Calculated properties

DFT-PBEsol gives Ta on the Hf site (3-fold site) in Hf4BiAsP2 (space group P-6m2) (1 in 16) a substitution energy of 1.22 eV.